First-principles data

Within PET-OMat-S (machine-learned potential), ScPtPdCu (Pmmm) (remark: without LO-TO splitting) is found to have a top zone-centre optical mode of 228 cm-1.
Within HSE06+BSE, orthorhombic Ge2N2O (Cmc21, No. 36) is found to have a real part of the complex refractive index at 589 nm with excitonic effects of 2.084. As measured, Ge2N2O (phase not stated) has a refractive index of 1.8 (film, GeO2 layer nitrided by long ammonia anneal).
Within HSE06, tetragonal ordered BaMg0.75Zn0.25 (P4/mmm, No. 123) is found to have an elastic stiffness constant C33 of 27.96 GPa, an elastic stiffness constant C44 of 17.22 GPa, a VRH Poisson's ratio of 0.198, a polycrystalline longitudinal elastic wave velocity vl of 3.096 km s⁻¹, a speed of sound (shear waves, polycrystal) of 1.900 km s⁻¹ and a Debye characteristic temperature from elastic data of 182.1 K.
Within HISS, tetragonal carbon dioxide (P42/mnm, No. 136) (under an applied pressure of 2 GPa) is found to have a CBM effective mass of 0.74 mₑ.
Within HSE06, Sc3Ti3P2As3Sb (Cm) (on the lattice of Y3Sc3P2As3Sb) is found to have a calculated band gap Eg of 0.00 eV.
cubic CoTa7 (Im-3m, No. 229) was studied in MS-B86bl, where its volume per atom equals 16.8 A^3/atom.
cubic F12Mn3Na4Zn (Im-3m, No. 229) was studied in PBE+U, where its a-axis lattice constant equals 8.329 Å.
tetragonal ordered MnGa0.2Al0.8 (P4/mmm, No. 123) was studied in LAK, where its near-Fermi-level density of states (DOS, window half-width ≈ 0.2 eV) equals 0.484 states/eV per atom, its spin polarization near the Fermi level equals -44.42 % and its largest on-site spin moment equals 3.493 μB.
trigonal Mo2NbS3Se3 (P3m1, No. 156) was studied in HSE06+D3(BJ) (remark: doubtful: it includes the strain energy of another functional's geometry), where its E_f equals -0.94 eV per atom.
rhombohedral CrO6Zn3 (R3, No. 146) was studied in PBEsol (remark: doubtful: two programs disagree under PBEsol), where its imaginary refractive index (589 nm) equals 1.243.
Within HSE06, MAX-phase CGaV2 is found to have a bulk modulus K of 202 GPa.
Cd3Sn3S4Se2 (C2/m) was studied in PBEsol, where its density equals 5.971 g cm⁻³, its mean nearest-neighbour (NN) spacing equals 2.759 Å, its a-axis lattice constant equals 17.38 Å, its lattice parameter b equals 4.027 Å, its lattice parameter c equals 7.961 Å and its cell angle beta (conventional cell) equals 102.1 deg.